Compound	Space group	Method	Calculated band gap [eV]	expt.
CsPuSF2	Cmcm	HSE	1.04	-
potassium nickel tin sulfide KNiSnS3	P21/m	r²SCAN	0.00	-
C5H5BrCuN3O2	P21/c	HSE	1.73	-
silver copper chromium oxide AgCuCr2O4	P-6m2	HSE	2.71	-
Ag2SO3	P21/c	HSE	3.51	optical gap = 3.31 eV (powder, UV-vis diffuse reflectance)
Sc2O(TeO3)2	C2/c	HSE	4.91	-
C3H6O2	P21/c	HSE	6.80	-
rubidium chromium uranium sulfide Rb3Cr2US6	C2/m	r²SCAN	0.00	-
Ti2MnCo3 intermetallic	P-3m1	r²SCAN	0.00	-
C14H10O4N2	P-1	HSE	2.78	-
C16H10N2OS	P-1	HSE	2.49	-
barium chromium nitride Ba3CrN3	P63/m	HSE	0.00	-
potassium uranium vanadium telluride K3U2VTe6	C2/m	HSE	0.60	-
potassium thallium silver bromide KTlAg2Br6	R3	HSE	1.27	-
ordered Ba0.75Sr0.25O	Pm-3m	GW (G₀W₀@r2SCAN)	4.05	-
rubidium chromium neptunium sulfide Rb3CrNp2S6	C2/m	HSE	1.16	-